DFT results

compound  space group  case  theory  result
Hf6Zn4InPb  I4/mmm, no. 139  (001) biaxial strain, ε = +1%  HSEsol  calculated band gap 0.00 eV
Zr2VAl3  R-3m, no. 166  ferromagnetic order  HSE06 hybrid DFT  calculated band gap 0.00 eV
Sn6GeSi5  P3m1, no. 156  (11-20) biaxial strain, ε = +0.75%  DFT (PBEsol)  energy relative to the unstrained cell 0.544 meV/atom; mean in-plane stress, positive in tension 0.719 GPa
Ga5N2AsSb2  I-4m2, no. 119  -  DFT (PBEsol)  volume 19.5 Å³/atom
Fe3AlGe2  P6/mmm, no. 191  -  PET-OMat-S (machine-learned potential)  lowest optical phonon at the zone centre (negative if imaginary) 118.4 cm⁻¹
Pd2PtCd2O8  C2/m, no. 12  -  r2SCAN meta-GGA  onset of strong absorption (10 per μm) 1.907 eV; reflectance at 589 nm 30.32 %; refractive index at 589 nm 3.257; extinction coefficient at 589 nm 0.758; refractive index at 193 nm 1.229; extinction coefficient at 193 nm 1.859
Mg2ScVO6  R3, no. 146  -  r2SCAN meta-GGA  mean electron mass 3.67 m_e
Hg3Zn2S5  I-4m2, no. 119  using the Cd3Zn2S5 cell parameters  HSE06 hybrid DFT  onset of strong absorption (10 per μm) 2.747 eV; reflectance at 589 nm 22.80 %; refractive index at 589 nm 2.775; extinction coefficient at 589 nm 0.357; refractive index at 193 nm 2.736; extinction coefficient at 193 nm 1.041